Na3CuF6 (space group R-3), (11-23) surface by r2SCAN+U+rVV10 (remark: may be polar) -> γ_surf 0.68 J/m²
bismuth dioxide (space group C2/c) by DFT-r2SCAN -> m*_DOS,e 1.08 m₀, hole density-of-states effective mass 6.82 m₀, r2SCAN-calculated average mh* 2.41 m₀, minimum interband spacing to the next-higher band over near-edge electron states 0.87 eV, electron effective mass in the lightest direction 0.42 m₀, maximum directional electron effective mass 1.17 m₀
Zn2Mn3O8 (space group C2/m), neutral oxygen vacancy (V_O), O-rich by DFT-r2SCAN -> E_form 3.34 eV
Na2ZnSi2O6 (space group Fdd2) by DFT-r2SCAN -> energy of the self-trapped hole level above the valence band maximum 2.18 eV, STH binding energy 0.868 eV
MgPd7Se16O40 (space group P-1) by HSE06+D3 -> calculated Eg^SOC 3.06 eV, D_calc 4.86 g/cc, ΔE vs. competing phases 12 meV per atom
Cu2CdSiSe3S (space group Pmn21) by DFT-HSE06 -> calculated Eg^dir 1.88 eV, calculated Eg^SOC 1.85 eV
La2SiAs (010) (space group Cmcm), sites: 1 by RPA, on RPBE's structures -> H adsorption energy (RPA) -0.44 eV
Sc5HfN4 (space group C2/m) by DFT-r2SCAN -> net spin moment 0.00 Bohr magnetons per atom
Y16BiHf15O56 (space group R-3m) by DFT-r2SCAN (remark: the magnetic order is undecided) -> maximum on-site magnetic moment 0.13 μ_B, μ0M 0.01 T
LiDyPd6O8 (space group Pm-3), (100) surface by BEEF-vdW, on RPBE's structures -> adsorption energy ΔE_H calculated with the BEEF-vdW functional -0.75 eV, adsorption energy ΔE_S calculated with the BEEF-vdW functional -0.40 eV, BEEF-vdW adsorption energy difference (H minus S) -0.35 eV
NiGeO3 (space group C2/c) by r2SCAN+U+rVV10 -> net spin moment 0.00 Bohr magnetons per atom
TaGa2 (131) (space group Cmcm) by DFT-r2SCAN -> γ_surf 1.64 J/m²
MgBe2As2 (space group P-3m1) by DFT-r2SCAN -> shear modulus G 53 GPa, E-modulus 130 GPa
AgSbSe (space group Pnma), temperature: 300 by DFT-r2SCAN -> κph ∥ c (300 K, BTE, r2SCAN) 0.76 W/m-K
magnesium hafnate (space group R-3) by DFT-HSE06 -> calculated Eg^dir 6.77 eV
Pb31FeSe32 (space group Pm-3m) by r2SCAN+rVV10 -> formation enthalpy -0.64 eV/atom
Li3LaAs2 (space group P-3m1) by r2SCANh -> formation enthalpy -1.22 eV/atom
Sr4Bi2O (space group I4mm), Se on Bi's site by the study of a defect (r2SCAN+rVV10, against HSE06's band edges) -> defect formation energy E_f (EF at midgap, most favorable chemical potentials) 0.11 eV
Mg4SiS6 (space group Cc) by DFT-r2SCAN -> shear modulus G 21 GPa, E-modulus 54 GPa
SrNiGe3 (space group I4mm) by DFT-r2SCAN -> mean atomic volume 19.0 Å³/atom
Cu2BeGeTe4 (101) (space group I-4) by r2SCAN+rVV10 -> γ_surf 0.59 J/m²
ZnTi4N3 (space group P63/mmc) by DFT (LDA) -> net spin moment 0.00 Bohr magnetons per atom
Mn2Co3Si (space group Cmmm) by DFT-r2SCAN -> maximum on-site magnetic moment 3.30 μ_B, μ0M 1.59 T, magnitude of the spin polarisation P at the Fermi energy 71 %, energy of the lowest non-ferromagnetic order relative to the ferromagnetic state 41 meV per magnetic atom
Pt3Be2 (space group P-3m1) by DFT-r2SCAN -> mean atomic volume 12.7 Å³/atom
Nb3AlC2 (space group P63/mmc) by DFT (LDA) -> formation enthalpy -0.63 eV/atom
Ba3V2O3S4 (space group P63) by DFT-r2SCAN (remark: the magnetic order is undecided) -> maximum on-site magnetic moment 1.75 μ_B, μ0M 0.09 T, energy of the lowest non-ferromagnetic order relative to the ferromagnetic state 0.0 meV per magnetic atom
BaAg4Ga2 (space group Cmmm), (010) surface by DFT-r2SCAN -> γ_surf 0.85 J/m²
Cu2Ge3O8 (space group C2/m) by r2SCAN+rVV10 -> D_calc 5.92 g/cc, ΔE vs. competing phases 89 meV per atom, cohesive energy per atom 4.80 eV/atom
Ba16HfSn7O32 (space group C2/m), (20-1) surface by DFT-r2SCAN -> γ_surf 0.56 J/m²
Hf2Te (space group C2/m) by r2SCAN+rVV10 -> net spin moment 0.00 Bohr magnetons per atom
RuCdIn2 (space group P42/mnm) by r2SCAN+rVV10 -> D_calc 8.42 g/cc, ΔE vs. competing phases 56 meV per atom, cohesive energy per atom 3.43 eV/atom, total DOS at the Fermi energy 0.47 per eV per atom
Y3Si6N11 (110) (space group P4bm) by r2SCAN+rVV10 -> semi-local DFT electron affinity (EA) 0.45 eV, semi-local DFT ionization potential (IP) 3.91 eV